Calculated properties

| Compound | System | Method | Remark | Minimum possible magnitude of the transition state's imaginary frequency [cm^-1] | ZPE correction to the transition-state energy, relative to the separated reactants [eV] |
|---|---|---|---|---|---|
| clean (110) facet of W | reaction C9H13O3Si* + H2O → SiPh(OMe)3 + OH* at a full inhibitor layer of trimethoxy(phenyl)silane (bound by SiPh(OMe)3 → SiC9H13O3* + ½ H2; 1.3 per nm²), A = 1.48 nm² per cell | r²SCAN+rVV10 | crowded by its periodic images; some of the layer's molecules broke further as it was packed | 484 | -0.02 |
| AlN(0001), with NH2 on three in four of the top Al atoms and NH3 on the rest, carrying the product of Mo(cht)(CO)3 → Mo(cht)(CO)2* + CO | reaction Mo(cht)(CO)2* + H2 → Mo(cht)(CO)2(H2) (which leaves the surface), A = 1.00 nm² per cell | r²SCAN+rVV10 | an unconfirmed saddle; the polar slab has an unscreened field | 248 | 0.06 |